Calculated properties

AlGaIn4Se3Te3, two-dimensional structure / PBEsol / electron effective mass 0.15 m0
TaGe2 in I4/mmm, +3% uniaxial strain along [100] / PET-OMat-S (machine-learned potential) / strain-induced change in total energy 5.209 meV/atom / stress along the uniaxial loading direction (positive for tension) 3.439 GPa
Br2Te in No. 136, at a pressure of 4 GPa / r2SCAN+D3(BJ) / atomic volume 33.7 Å³ per atom
CoSiV in No. 216, -1% (001) biaxial strain / PBEsol / directionally averaged hole effective mass (harmonic mean) 0.661 m0 / strain-induced change in total energy 3.130 meV/atom / mean in-plane stress (negative in compression) -3.852 GPa
SnTe3Zn2 in No. 139 / PET-MAD-S 1.6 (machine-learned potential) / minimum optical phonon frequency ω_min at the Γ point (imaginary modes negative) -68.24 1/cm
CaSnS3 in P4mm, on the lattice of CaTiS3 / PBE / density of electronic states g(E) within roughly 0.2 eV on either side of the Fermi level 0.141 states/eV per atom
B6TaW2 in No. 191 / PBEsol / atomic volume 8.8 Å³ per atom
CaCd2S3 in No. 65 / PBEsol / formation energy from the elements -0.79 eV per atom
A7 Sb / PBEsol / crystal density 6.761 g/cm3 / average distance from each atom to its closest neighbor 2.930 angstrom / lattice parameter along the a axis 4.325 angstrom / cell length c 11.07 angstrom / avg. NN distance at the Sb site (6 neighbors) 3.116 angstrom; vs experimental value: density = 6.68 g/cm³ (grey, 293 K), a = 4.307, c = 11.273 Å (A7, 299 K)
Ni4Pt3RuSi8 in No. 6 / PET-OMat-S (machine-learned potential) / polycrystalline shear modulus in the Voigt-Reuss-Hill approximation 59.46 GPa / E_Hill 159.8 GPa / VRH Poisson's ratio 0.344 / aggregate compressional wave velocity VP 5.360 km s⁻¹ / aggregate shear-wave velocity VS 2.613 km s⁻¹ / θD from elastic constants 365.7 K
CdHgSeTe in No. 156 / r²SCAN (remark: doubtful: the gap is so narrow that the bands may be crossed or inverted) / calculated lowest direct bandgap 0.017 eV
S4V3 in No. 176, +1.6% axial strain in the [11-20] direction / r²SCAN / calculated band gap Eg 0.00 eV
Co3Fe4Pd in No. 229 / LDA / density of electronic states g(E) within roughly 0.2 eV on either side of the Fermi level 1.218 states/eV per atom / electron spin polarization in an energy window around EF -74.71 % / maximum local spin moment 2.663 μ_B
CN2TaTi2 in No. 156 / PBE / net magnetic moment μ 0.21 μB/atom
Br3CrIn in No. 14 / LDA / net magnetic moment μ 0.80 μB/atom
Al2AsSb in No. 160 / PBEsol / minimum optical phonon frequency ω_min at the Γ point (imaginary modes negative) 41.89 1/cm